Simulation summary

When InAu3AgPd5 in C2/m, No. 12 is calculated with r2SCAN, the shear modulus μ is 36 GPa and the Young's modulus E is 100 GPa.
When Mo16Ta2H3Te24 in P-1, No. 2 is calculated with r2SCAN, the shear modulus μ is 18 GPa and the Young's modulus E is 46 GPa.
When CsCa3Ge4 in Pmmn is calculated with r2SCAN, the shear modulus μ is 21 GPa and the Young's modulus E is 50 GPa.
When Nb3As2S2 in P63/mmc is calculated with r2SCAN, the shear modulus μ is 36 GPa and the Young's modulus E is 90 GPa.
When SnMgAg2Te4 in I-42m, No. 121 is calculated with r2SCAN+rVV10, the shear modulus μ is 12 GPa and the Young's modulus E is 33 GPa.
When Ga2MgTe4 in I-4, No. 82 is calculated with r2SCAN+rVV10, the shear modulus μ is 17 GPa and the Young's modulus E is 44 GPa.
When Zr4BN in P4_122, No. 91 is calculated with r2SCAN, the shear modulus μ is 65 GPa and the Young's modulus E is 165 GPa.
We ran r2SCAN+rVV10 on IrSiS in P21/c and found that its shear modulus μ is 104 GPa and its Young's modulus E is 261 GPa.
We ran r2SCAN on Hf35TlSn3GeC28Sb10 in R3 and found that its shear modulus μ is 37 GPa and its Young's modulus E is 90 GPa.
We ran r2SCAN on TiFeOsSi in F-43m and found that its shear modulus μ is 150 GPa and its Young's modulus E is 379 GPa.
We ran r2SCAN+rVV10 on W2InTlO8 in P-3m1, No. 164 and found that its shear modulus μ is 18 GPa and its Young's modulus E is 47 GPa.
We ran r2SCAN on B2 ScRh in Pm-3m and found that its shear modulus μ is 63 GPa and its Young's modulus E is 167 GPa.